Simulation summary

formula & space group & system & functional & result \\
\hline
InGaZnO4 (IGZO) & P2/m & H_i–Vac_O center, Ga and Zn ordered in rows, charge +1, Cs symmetry & HSE06 at r²SCAN's lattice & d(H–Ga) at the defect (84-atom host supercell, 1 k-point) 1.793 Å \\
beta-Ga2O3 & C2/m & F on O's site next to interstitial H, charge 0, at a 3-fold site of O, C1 symmetry & HSE06 at r²SCAN's lattice & length of the shortest H–Ga bond at the defect center 1.611 Å; length of the shortest F–Ga bond at the defect center 1.939 Å \\
hexagonal gallium nitride & - & H_i–S_N center, charge 0, Cs symmetry & DFT (r2SCAN) & length of the shortest H–Ga bond at the defect center 1.617 Å; total magnetic moment (spin contribution) 0 μ_B \\